Computed values

At the HSEsol level, triclinic Bi2Al31Sb15As16 (P1) shows an energy of formation of -0.4 eV per atom.

According to DFT-r2SCAN, the orthorhombic DySbO3 (0 1 0) surface (Pnma) has a surface energy of 0.6 J/m².